First-principles data

Crystal; Symmetry; Theory; Energy of mixing from Cu2ZnSiSe2Te2 and Ag2ZnSiSe2Te2 in the Fmm2 structure [meV/atom]
CuAgZnSiSe₂Te₂; C2; DFT-PBEsol; 3.472